Calculated properties

r2SCAN gives the Fe interstitial in FeSi-type RuSi a nearest-neighbour Fe–Si distance, charge state +2 of 2.05 angstrom, a nearest-neighbour Fe–Si distance, charge state +1 of 2.05 angstrom, a nearest-neighbour Fe–Si distance, charge state -1 of 2.06 angstrom and a nearest-neighbour Fe–Si distance, charge state -2 of 2.06 angstrom.
HSE06 predicts that interstitial Fe in GeSi3 (space group P-4m2) (an ordered alloy) has a nearest-neighbour Fe–Si distance, charge state +1 of 2.45 angstrom.